DFT results

compound; space group; functional; remark; magnetization M [μB/atom]
Pd7K2Sb2; P321; r2SCAN+rVV10; -; 0.00
NbPS; Immm; r2SCAN meta-GGA; -; 0.00
Pb2Y2Cs; I4/mmm; DFT (PBE); -; 0.00
Li4IrRe3O8F16; Pmm2; r2SCAN+rVV10; the magnetic order is undecided; 0.06
SnPtMgLi; F-43m; r2SCAN+rVV10; -; 0.00
SnF4; I4_1/amd; r2SCAN+rVV10; -; 0.00
Ni2TiSn; Fm-3m; r2SCAN meta-GGA; -; 0.00
WBi2O6; Aea2; r2SCAN meta-GGA; -; 0.00
Sn2InTe4; R-3m; r2SCAN+rVV10; -; 0.00
Sn2Ta2C; P-3m1; DFT (PBEsol); -; 0.00
MgKP; P4/nmm; r2SCAN+rVV10; -; 0.00
alpha-CdP2; -; r2SCAN+rVV10; -; 0.00
BiSrNa; P4/nmm; r2SCAN meta-GGA; -; 0.00
Ga2RbCsO4; I-4; r2SCAN meta-GGA; -; 0.00
Pb2RbF5; Cccm; r2SCAN meta-GGA; -; 0.00
RuCoBaAs2; I-4m2; r2SCAN+rVV10; -; 0.00
Li2ThBi2; P-3m1; r2SCAN+rVV10; -; 0.00
ThSe2; Fm-3m; r2SCAN+rVV10; -; 0.00
HgSO4; Pmn2_1; r2SCAN meta-GGA; -; 0.00
LuSF; I4/m; r2SCAN meta-GGA; -; 0.00
ThAlCN; P4/nmm; r2SCAN+rVV10; -; 0.00
cubic spinel In5AgS8; F-43m; r2SCAN+rVV10; -; 0.00
KNaGdTaO5; P4/nmm; r2SCAN meta-GGA; the magnetic order is undecided; 0.78
Ni3Ba2N2; Cmce; r2SCAN+rVV10; -; 0.17
Co5Si2B; I4/mcm; r2SCAN meta-GGA; -; 0.65
K2CdO2; Pbcn; r2SCAN meta-GGA; -; 0.00
Rb2Si3B2O10; I212121; r2SCAN meta-GGA; -; 0.00
SnPtTb; Pnma; r2SCAN meta-GGA; 4f moments left out; 0.00
CeK2O3; C2/m; r2SCAN meta-GGA; -; 0.00
Ga2BeBr4; P2_1; r2SCAN+rVV10; -; 0.00
Mo7TaN12; Cm; r2SCAN meta-GGA; -; 0.00
BiPb2TlO4; Cmm2; r2SCAN+rVV10; -; 0.00